Computed values

According to optB86b-vdW, AuCu3-type ThSn3 in Pm-3m (remark: doubtful) has an average electron speed at the Fermi level of 5.363 10⁵ m/s. At the DFT (r2SCAN) level, CuCl₂ in P4/mmm shows an average electron speed at the Fermi level of 4.760 10⁵ m/s.